Sr<sub>3</sub>Cu<sub>4</sub>Ag<sub>4</sub> [Immm] | DFT-r2SCAN | rigidity modulus: 20 GPa | Young's modulus E: 53 GPa
MnAl2Si [P63/mmc] | DFT-r2SCAN | rigidity modulus: 85 GPa | Young's modulus E: 210 GPa
In5Te6 [C2/m] | r2SCAN+rVV10 | rigidity modulus: 23 GPa | Young's modulus E: 59 GPa
BaSb2Se4 [P21/c] | DFT-r2SCAN | rigidity modulus: 13 GPa | Young's modulus E: 33 GPa
Y<sub>5</sub>Ge<sub>2</sub>O<sub>12</sub> [C2/m] | DFT-r2SCAN | rigidity modulus: 75 GPa | Young's modulus E: 196 GPa
ZrFe<sub>3</sub>Co<sub>3</sub>Ga<sub>6</sub> [P-1] | DFT-r2SCAN | rigidity modulus: 77 GPa | Young's modulus E: 194 GPa
NaInSn<sub>2</sub> [P2<sub>1</sub>2<sub>1</sub>2<sub>1</sub>] | r2SCAN+rVV10 | rigidity modulus: 21 GPa | Young's modulus E: 52 GPa
ZrTa3C [Pnma] | DFT-r2SCAN | rigidity modulus: 95 GPa | Young's modulus E: 245 GPa
SmIr<sub>3</sub>P [I4mm] | DFT-r2SCAN | rigidity modulus: 83 GPa | Young's modulus E: 222 GPa
Sr<sub>8</sub>Y<sub>3</sub>Cu<sub>8</sub>FeNb<sub>4</sub>O<sub>32</sub> [Imm2] | r2SCAN+U | rigidity modulus: 62 GPa | Young's modulus E: 162 GPa
WSi [P2<sub>1</sub>3] | DFT-r2SCAN | rigidity modulus: 143 GPa | Young's modulus E: 359 GPa
B<sub>2</sub>O<sub>3</sub> [R-3c] | DFT-r2SCAN | rigidity modulus: 18 GPa | Young's modulus E: 39 GPa [measured: B2O3 (amorphous): shear modulus = 6.4 GPa (solid-like (unrelaxed) modulus of the glass), Young's modulus = 17 GPa]
Pr<sub>5</sub>CoSb<sub>2</sub> [Pnma] | r2SCAN+rVV10 | rigidity modulus: 32 GPa | Young's modulus E: 80 GPa
hexagonal ZrP [P63/mmc] | DFT-r2SCAN | rigidity modulus: 86 GPa | Young's modulus E: 214 GPa
MgTi3O [Cmcm] | DFT-r2SCAN | rigidity modulus: 64 GPa | Young's modulus E: 162 GPa
BaNb<sub>2</sub>V<sub>2</sub>O<sub>11</sub> [R-3m] | DFT-r2SCAN | rigidity modulus: 42 GPa | Young's modulus E: 109 GPa
SrPd<sub>2</sub>Bi<sub>2</sub> [P2<sub>1</sub>/m] | r2SCAN+rVV10 | rigidity modulus: 17 GPa | Young's modulus E: 47 GPa
Ca<sub>2</sub>BiFeS<sub>5</sub> [Pnma] | r2SCAN+rVV10 | rigidity modulus: 18 GPa | Young's modulus E: 46 GPa
NiHf<sub>15</sub>O<sub>32</sub> [P1] | DFT-r2SCAN | rigidity modulus: 107 GPa | Young's modulus E: 275 GPa
Zr4RhCu [P4/mmm] | DFT-r2SCAN | rigidity modulus: 49 GPa | Young's modulus E: 131 GPa
NaV<sub>4</sub>O<sub>8</sub> [Cm] | r2SCAN+U | rigidity modulus: 46 GPa | Young's modulus E: 120 GPa
Ca13Au7 [R-3] | DFT-r2SCAN | rigidity modulus: 9 GPa | Young's modulus E: 25 GPa
Cd<sub>2</sub>Ti<sub>3</sub>O<sub>8</sub> [P6<sub>3</sub>mc] | DFT-r2SCAN | rigidity modulus: 40 GPa | Young's modulus E: 109 GPa
Nb<sub>4</sub>W<sub>3</sub> [R-3m] | DFT-r2SCAN | rigidity modulus: 57 GPa | Young's modulus E: 159 GPa
Ac<sub>3</sub>AlSe<sub>6</sub> [Cmc2<sub>1</sub>] | r2SCAN+rVV10 | rigidity modulus: 19 GPa | Young's modulus E: 50 GPa
Cd<sub>2</sub>Pb<sub>2</sub>As<sub>3</sub>N [C2] | r2SCAN+rVV10 | rigidity modulus: 21 GPa | Young's modulus E: 57 GPa
SrBi<sub>2</sub> [P2<sub>1</sub>/m] | DFT-r2SCAN | rigidity modulus: 17 GPa | Young's modulus E: 44 GPa
La<sub>2</sub>Pd<sub>5</sub>Cu<sub>5</sub> [Cmmm] | DFT-r2SCAN | rigidity modulus: 53 GPa | Young's modulus E: 139 GPa
La2Ni2Ag [Cmmm] | DFT-r2SCAN | rigidity modulus: 18 GPa | Young's modulus E: 49 GPa
ordered ScSb<sub>0.5</sub>P<sub>0.5</sub> [R-3m] | DFT-r2SCAN | rigidity modulus: 50 GPa | Young's modulus E: 126 GPa
CuNbO<sub>3</sub> [C2/m] | DFT-r2SCAN | rigidity modulus: 25 GPa | Young's modulus E: 65 GPa
MgCoNi [Amm2] | DFT-r2SCAN | rigidity modulus: 61 GPa | Young's modulus E: 159 GPa